Calculated properties

Formula & Symmetry & Case & Theory & Electron affinity [eV] \\
\hline
trigonal SnPb$_{2}$SeTe$_{2}$ & P$\bar{3}$m1 & (10$\bar{1}$0)-oriented surface, 11.5 Å film & PBEsol & 4.10 \\